{"formula": "VMo₄GeSi₂", "sg": "C2/c, no. 15", "case": "Zn substituting for Ge (Zn_Ge), substituted fraction x = 1/4", "xc": "hybrid DFT (HSE06)", "ΔE_sub [eV]": 0.13}
{"formula": "ScHfTi₂Sb₂", "sg": "I4mm, no. 107", "case": "Mo substituting for Ti (MoTi), substituted fraction x = 1/10", "xc": "hybrid DFT (HSE06)", "remark": "doubtful: it includes the strain energy of another functional's geometry", "ΔE_sub [eV]": 0.31}
{"formula": "ordered In₀.₅Al₀.₅As", "sg": "Amm2, no. 38", "case": "S substituting for As (SAs) (next to 1 As), substituted fraction x = 1/18", "xc": "DFT-PBEsol", "ΔE_sub [eV]": -0.24}
{"formula": "PtPd₅", "sg": "P-6m2, no. 187", "case": "Ag substituting for Pd (AgPd) (site 2 of 3), substituted fraction x = 1/45", "xc": "DFT (r2SCAN)", "ΔE_sub [eV]": -0.10}